{"compound": "AlIr3Zr2", "space_group": "R-3m", "method": "r2SCAN meta-GGA", "average volume per atom [Å³ per atom]": 16.6}